Computed values

HSE06 on r2SCAN geometries gives an O atom (bonded to 1 In and 3 Ga; to 3 Ga without the defect; 2.62 Å from the defect) at an O vacancy holding two H (charge +2; as one H on metal and a hydroxyl; the missing O was bonded to 2 In, 1 Ga and 1 Zn; nearest metals Zn at 1.8 Å, Ga at 1.9 Å, In at 2.8 Å, In at 2.8 Å and In at 3.2 Å) in amorphous In-Ga-Zn-O (In:Ga:Zn = 3:2:1) (remark: such values missed their lab check; a learned potential made the glass; the sign means little, as η is near 1) a quadrupole coupling C_Q of ¹⁷O of 3.94 MHz.
ωB97X-D3(BJ) predicts that the reactant complex of the gas-phase oxidative addition Ir(MeCp) + HBr → IrH(MeCp)Br (triplet) has an entropy at 298 K and 1 bar relative to the separated reactants of -136.0 J/(mol K), a total Hirshfeld charge on the first reactant's atoms of -0.21 e and a net spin population on the first reactant's atoms of 1.91.
DFT-r2SCAN predicts that an O atom (bonded to 3 Ga; 2.60 Å from the defect) at interstitial H (charge +1; as a hydroxyl; nearest metals Ga at 2.5 Å, Ga at 2.6 Å, Ga at 2.6 Å, Ga at 3.1 Å and Ga at 3.2 Å) in amorphous In-Ga-Zn oxide (In:Ga:Zn = 1:4:1) (remark: such values missed their lab check; a learned potential made the glass) has a quadrupole coupling C_Q of ¹⁷O of 6.30 MHz and a field-gradient asymmetry η of 0.12.
r2SCAN molecular dynamics predicts that one impact of a neutral 25 eV H atom on rearranged form of amorphous Si3N4 with NH2 and NH (incident along the normal, on a line that passes 1.12 Å from N 4.2 Å below the top and 0.41 Å from Si 5.2 Å below the top, slab at 0 K, depths below the host's highest atom, negative above it) (remark: one trajectory, not a mean; a learned potential made the glass) has a gain in potential energy (at 33.6 fs) of 1.82 eV and a gain in potential energy (at 74 fs) of 1.28 eV.
RPBE on rescaled r2SCAN geometries gives cleavage on the (111) plane of Cu3Au (Pm-3m) (L12 structure, cut between atomic planes 2.16 Å apart, with Cu and Au outermost on both sides) (remark: not checked against measurements) a relaxed work of separation (both faces together, in the 1×1 cell) of 1.814 J/m², a rigid work of separation (both faces together, unrelaxed) of 1.849 J/m² and a peak traction (in rigid separation, estimated at r2SCAN's peak opening) of 15.0 GPa.
binary-encounter-Bethe (BEB) theory on Hartree-Fock orbitals with an ωB97M-V threshold gives gaseous Hf(OH) (name: hydroxohafnium) (remark: not checked against measurements; its ionization threshold is unsure) an electron-impact ionization rate coefficient (Maxwellian electrons, kT = 2 eV) of 2.4e-15 m³/s and an electron-impact ionization rate coefficient (Maxwellian electrons, kT = 3 eV) of 9.8e-15 m³/s.
PBE0-D3(BJ)//ωB97X-D3(BJ) predicts that the gas-phase dissociative ionization e⁻ + PMe2(OiPr) → PMe(OiPr) + CH3⁺ + 2 e⁻ (remark: not checked against measurements) has a thermochemical threshold energy at 0 K of 12.91 eV.
harmonic transition-state theory on r2SCAN+rVV10//rev-vdW-DF2 predicts that the reaction Ru(C2H5)Cp(CO)2* + O* → Ru(C2H5)Cp(CO)* + CO2* on Ru(10-11) (remark: the same calculation in rev-vdW-DF2 missed its lab check on barriers; a bond is so stretched that an adsorbate may be little more than its pieces; the saddle is only one stage's, and another may be higher; the barrier may be far too high, as the path may not begin at the reactant's lowest pose; DFT didn't follow the whole path) has a log10 of the backward rate constant in s⁻¹ (300 °C, per site at unit coverages) of -4.7.
DFT-HSE06 gives a sodium interstitial complexed with carbon replacing silicon in quartz (silicon(IV) oxide) (P3_221) (charge 0, spin 1/2, about C1 symmetry, nucleus: Si with 4 O at 1.60 to 1.65 Å, 2.69 Å from the atom with the most spin) (remark: the isotropic part lacks core polarization) a principal ²⁹Si hyperfine value (smallest in size) of -14.5 MHz, a principal ²⁹Si hyperfine value (middle in size) of -14.6 MHz and a principal ²⁹Si hyperfine value (largest in size) of -20.1 MHz.
r2SCAN+rVV10//rev-vdW-DF2 predicts that SiH4* → SiH3* + H* on Cl-precovered Ni/Si-terminated NiSi(111) (6.9 Cl/nm²) (1.16 nm² cell) (remark: the same calculation in rev-vdW-DF2 missed its lab check on clean surfaces' barriers; it binds differently on the clean surface; the clean surface's value is doubtful) has an energy of the transition state less that on the clean surface, both relative to the gas of 0.15 eV.
DFT-r2SCAN gives an O atom (bonded to 4 Zn; 3.84 Å from the defect) at interstitial H (charge -1; as a hydroxyl; nearest metals Zn at 2.4 Å, Zn at 2.4 Å, Zn at 2.4 Å, Zn at 2.6 Å and Zn at 2.7 Å) in amorphous In-Zn oxide (In:Zn = 1:5) (remark: such values missed their lab check; a learned potential made the glass; metals trap two of the electrons, and in HSE06 such forms are almost never as stable as charge +1; includes a lasting rearrangement of the glass) a quadrupole coupling C_Q of ¹⁷O of 2.84 MHz and a field-gradient asymmetry η of 0.63.
DFT-HSE06 gives a nitrogen-on-oxygen antisite complexed with boron replacing silicon in sinoite (disilicon dinitride oxide) (charge 0, spin 1, about C1 symmetry, nucleus: N with 1 B at 1.59 Å and 1 Si at 1.80 Å, part of the defect and with the most spin) a principal ¹⁴N hyperfine value (smallest in size) of -15.6 MHz, a principal ¹⁴N hyperfine value (middle in size) of 44.4 MHz, a principal ¹⁴N hyperfine value (largest in size) of 45.9 MHz and a core-polarization part of the isotropic ¹⁴N hyperfine coupling of -40.2 MHz.